Calculated properties

With HISS, we obtain for interstitial H near the interface of amorphous Al2O3 on amorphous Si3N4 (1.1 Å into the amorphous Si3N4 from interface 2, bonded to 1 O at charge +1, bonded to 1 Al + 1 Si at charge -1, Fermi level at the VBM of amorphous Si3N4, against H2 molecules) (remark: one site in one model; not checked against measurements) a formation energy (q = 0) of 1.68 eV and a formation energy (q = -1) of 3.13 eV.

With rev-vdW-DF2, we obtain for atomic N adsorbed on Al/Co-terminated CoAl(110) precovered with 5.5 Al(CH3) per nm² (0.91 nm² cell) (remark: this method missed its lab check on clean surfaces) a formation energy w.r.t. NH3(g) + H2(g) of 0.37 eV and an adsorption energy difference from the bare surface (positive if weaker) of 0.32 eV.

Calculations on an As vacancy near the interface of Al2O3 on As-terminated In0.5Ga0.5As(001) (9.7 Å into the In0.5Ga0.5As from interface 1, the upper As-terminated (001) face of In0.5Ga0.5As against Al2O3, at a site bonded to 2 Ga + 2 In, Fermi level at the VBM of In0.5Ga0.5As, against grey As) with r2SCAN meta-GGA (remark: one site in one model; not converged with the cell's size; not checked against measurements) yield a formation energy (q = -1) of 3.22 eV.

Calculations on SiCl adsorbed on Si-terminated tetragonal WSi2(112) precovered with 12.1 O per nm² (1.24 nm² cell) with r2SCAN+rVV10//rev-vdW-DF2 (remark: the same calculation in rev-vdW-DF2 missed its lab check on clean surfaces; the surface itself rearranges; the layer rearranges into a higher form than its reference, and a lower one may exist; an adsorbed state may be short-lived; may include a further rebuilding of the surface) yield a ΔE_f (vs. SiH4(g), HCl(g), H2(g)) of -0.88 eV and an adsorption energy difference from the bare surface (positive if weaker) of 0.28 eV.